formula; symmetry; system; functional; result; experiment
InScTe2; P-6m2, No. 187; m/n superlattice, m = 2, n = 2; PET-OMat-S (machine-learned potential); "shear modulus (Hill average) 9.10 GPa; Young's modulus (Hill average) 22.44 GPa; Poisson's ratio (Hill average) 0.233; longitudinal speed of sound in a polycrystal 2.215 km/s; transverse speed of sound in a polycrystal 1.307 km/s; elastic Debye temperature 135.3 K"; -
CoMnZn2; P4/mmm, No. 123; -; MACE-MPA-0 (machine-learned potential); "shear modulus (Hill average) 53.26 GPa; Young's modulus (Hill average) 142.1 GPa; elastic constant C11 178.0 GPa; elastic constant C12 145.5 GPa; elastic constant C13 116.9 GPa; elastic constant C33 175.1 GPa"; -
B8CrW; Pmn2_1, No. 31; m/n superlattice, m = 2, n = 2; PET-OMat-S (machine-learned potential); "shear modulus (Hill average) 215.3 GPa; Young's modulus (Hill average) 506.0 GPa; Poisson's ratio (Hill average) 0.175; longitudinal speed of sound in a polycrystal 9.059 km/s; transverse speed of sound in a polycrystal 5.687 km/s; elastic Debye temperature 930.6 K"; -
Co2Ni; Pnma, No. 62; -; SevenNet-0 (machine-learned potential); "shear modulus (Hill average) 64.70 GPa; Young's modulus (Hill average) 171.2 GPa; highest zone-centre vibration of the computed cell 256.8 cm⁻¹; Poisson's ratio (Hill average) 0.324; longitudinal speed of sound in a polycrystal 5.256 km/s; transverse speed of sound in a polycrystal 2.685 km/s"; -
AsCa2PPbSn; P4mm, No. 99; m/n superlattice, m = 1, n = 1; PET-OMAD-S (machine-learned potential); "shear modulus (Hill average) 22.86 GPa; Young's modulus (Hill average) 58.01 GPa; elastic constant C11 69.48 GPa; elastic constant C12 45.94 GPa; elastic constant C13 16.74 GPa; elastic constant C33 80.54 GPa"; -
Sc6HfZr; Pm; 1 + 1 superlattice; PET-OMAD-S (machine-learned potential); "shear modulus (Hill average) 28.98 GPa; Young's modulus (Hill average) 74.29 GPa; highest zone-centre vibration of the computed cell 201.7 cm⁻¹; Poisson's ratio (Hill average) 0.282; longitudinal speed of sound in a polycrystal 4.430 km/s; transverse speed of sound in a polycrystal 2.442 km/s"; -
AsPSbY3; Pmmn, No. 59; m/n superlattice, m = 2, n = 2; PET-OMAD-S (machine-learned potential); "shear modulus (Hill average) 44.87 GPa; Young's modulus (Hill average) 111.9 GPa; Poisson's ratio (Hill average) 0.247; longitudinal speed of sound in a polycrystal 4.915 km/s; transverse speed of sound in a polycrystal 2.848 km/s; elastic Debye temperature 323.0 K"; -
Nb4S3Se3; Pm, No. 6; m/n superlattice, m = 1, n = 1; PET-MAD-S 1.6 (machine-learned potential); "shear modulus (Hill average) 39.34 GPa; Young's modulus (Hill average) 100.6 GPa; highest zone-centre vibration of the computed cell 397.3 cm⁻¹; Poisson's ratio (Hill average) 0.279; longitudinal speed of sound in a polycrystal 4.633 km/s; transverse speed of sound in a polycrystal 2.564 km/s"; -
NiRhW; C2/m, No. 12; m/n superlattice, m = 2, n = 2; SevenNet-0 (machine-learned potential); "shear modulus (Hill average) 59.97 GPa; Young's modulus (Hill average) 167.8 GPa; Poisson's ratio (Hill average) 0.400; longitudinal speed of sound in a polycrystal 5.078 km/s; transverse speed of sound in a polycrystal 2.077 km/s; elastic Debye temperature 292.1 K"; -
CoGe3NiPdPt3Si3; P1, No. 1; m/n superlattice, m = 2, n = 2; MACE-MPA-0 (machine-learned potential); "shear modulus (Hill average) 44.40 GPa; Young's modulus (Hill average) 121.0 GPa; Poisson's ratio (Hill average) 0.362; longitudinal speed of sound in a polycrystal 4.385 km/s; transverse speed of sound in a polycrystal 2.039 km/s; elastic Debye temperature 281.0 K"; -
BaPt2CuAgAu; Pma2; 2 + 2 superlattice; PET-OMAD-S (machine-learned potential); "shear modulus (Hill average) 40.80 GPa; Young's modulus (Hill average) 108.7 GPa; Poisson's ratio (Hill average) 0.333; longitudinal speed of sound in a polycrystal 3.564 km/s; transverse speed of sound in a polycrystal 1.785 km/s; elastic Debye temperature 222.0 K"; -
IrNbSi; F-43m, No. 216; -; PET-OMat-S (machine-learned potential); "shear modulus (Hill average) 92.46 GPa; Young's modulus (Hill average) 241.1 GPa; elastic constant C11 307.9 GPa; elastic constant C12 152.9 GPa; elastic constant C44 104.0 GPa; highest zone-centre vibration of the computed cell 285.3 cm⁻¹"; -
PdPtSi; P4/mmm, No. 123; m/n superlattice, m = 2, n = 2; PET-OMat-S (machine-learned potential); "shear modulus (Hill average) 41.45 GPa; Young's modulus (Hill average) 115.2 GPa; Poisson's ratio (Hill average) 0.390; longitudinal speed of sound in a polycrystal 4.446 km/s; transverse speed of sound in a polycrystal 1.889 km/s; elastic Debye temperature 253.9 K"; -
Fe2GaTi; P4/mmm, No. 123; -; PET-OMat-S (machine-learned potential); "shear modulus (Hill average) 83.43 GPa; Young's modulus (Hill average) 210.8 GPa; elastic constant C11 234.2 GPa; elastic constant C12 88.89 GPa; elastic constant C13 103.7 GPa; elastic constant C33 283.3 GPa"; -
C2GaHf4In; R-3m, No. 166; m/n superlattice, m = 1, n = 1; PET-MAD-S 1.6 (machine-learned potential); "shear modulus (Hill average) 91.92 GPa; Young's modulus (Hill average) 220.3 GPa; elastic constant C11 272.6 GPa; elastic constant C12 51.97 GPa; elastic constant C13 45.12 GPa; elastic constant C33 266.8 GPa"; -
Ca2GeLaN; P4/mmm, No. 123; -; SevenNet-0 (machine-learned potential); "shear modulus (Hill average) 34.51 GPa; Young's modulus (Hill average) 86.20 GPa; elastic constant C11 96.11 GPa; elastic constant C12 26.14 GPa; elastic constant C13 37.80 GPa; elastic constant C33 127.6 GPa"; -
CoFeTa2Zr2; P42_12, No. 90; m/n superlattice, m = 1, n = 1; EAM (force field); "shear modulus (Hill average) 53.19 GPa; Young's modulus (Hill average) 143.1 GPa; Poisson's ratio (Hill average) 0.345; longitudinal speed of sound in a polycrystal 4.556 km/s; transverse speed of sound in a polycrystal 2.216 km/s; elastic Debye temperature 289.2 K"; -
A-type yttria; -; -; HSE06; "shear modulus (Hill average) 49.73 GPa; Young's modulus (Hill average) 134.5 GPa; elastic constant C11 264.2 GPa; elastic constant C12 149.3 GPa; elastic constant C13 99.16 GPa; elastic constant C33 185.2 GPa"; Y2O3 (Ia-3): shear modulus 65 GPa, Young's modulus 173 GPa (polycrystal, 293 K)
LaCuAuGaGe; P-4m2; 2 + 2 superlattice; PET-MAD-S 1.6 (machine-learned potential); "shear modulus (Hill average) 38.21 GPa; Young's modulus (Hill average) 100.4 GPa; Poisson's ratio (Hill average) 0.314; longitudinal speed of sound in a polycrystal 3.893 km/s; transverse speed of sound in a polycrystal 2.027 km/s; elastic Debye temperature 251.6 K"; -
Al3Nb2Pt3; Pmmn, No. 59; m/n superlattice, m = 2, n = 2; PET-MAD-S 1.6 (machine-learned potential); "shear modulus (Hill average) 81.19 GPa; Young's modulus (Hill average) 209.6 GPa; Poisson's ratio (Hill average) 0.291; longitudinal speed of sound in a polycrystal 4.933 km/s; transverse speed of sound in a polycrystal 2.679 km/s; elastic Debye temperature 355.9 K"; -
CHfNbS; P-6m2, No. 187; -; PET-OMAD-S (machine-learned potential); "shear modulus (Hill average) 112.2 GPa; Young's modulus (Hill average) 278.9 GPa; elastic constant C11 303.0 GPa; elastic constant C12 102.7 GPa; elastic constant C13 128.5 GPa; elastic constant C33 308.5 GPa"; -
LaAuCuGaSn; P4/nmm; 1 + 1 superlattice; PET-OMat-S (machine-learned potential); "shear modulus (Hill average) 29.53 GPa; Young's modulus (Hill average) 78.69 GPa; elastic constant C11 110.9 GPa; elastic constant C12 45.64 GPa; elastic constant C13 71.31 GPa; elastic constant C33 112.7 GPa"; -
Ir2Ti; C2/m, No. 12; -; MACE-MPA-0 (machine-learned potential); "shear modulus (Hill average) 128.2 GPa; Young's modulus (Hill average) 331.9 GPa; Poisson's ratio (Hill average) 0.295; longitudinal speed of sound in a polycrystal 5.209 km/s; transverse speed of sound in a polycrystal 2.810 km/s; elastic Debye temperature 380.9 K"; -
AlCoNiTa; F-43m, No. 216; m/n superlattice, m = 1, n = 1; PET-OMat-S (machine-learned potential); "shear modulus (Hill average) 38.23 GPa; Young's modulus (Hill average) 107.7 GPa; highest zone-centre vibration of the computed cell 297.4 cm⁻¹; Poisson's ratio (Hill average) 0.409; longitudinal speed of sound in a polycrystal 4.923 km/s; transverse speed of sound in a polycrystal 1.935 km/s"; -